formula, symmetry, method, real part ε1 of the complex permittivity for 633 nm light, ε″(633 nm)
ZrP2Se, "Pm, monoclinic", r2SCAN+rVV10, 12, 11
Zr2Zn2Sn, "Cmmm, orthorhombic", r2SCAN meta-GGA, 0.73, 22
Hf4Zn3Ga, "Pmm2, orthorhombic", r2SCAN meta-GGA, -0.71, 12
Tb2Mg3Ni2, Cmmm, r2SCAN meta-GGA, -10, 18
ScRhSn2, "Cmcm, orthorhombic", r2SCAN meta-GGA, 3.4, 18
ordered Mg0.5Zn0.5Au, "P4/mmm, tetragonal", r2SCAN meta-GGA, -22, 19
Y5ScIn6, "Immm, orthorhombic", r2SCAN meta-GGA, -2.5, 25
NbPt6Cu, "P4/mmm, tetragonal", r2SCAN meta-GGA, 8.9, 48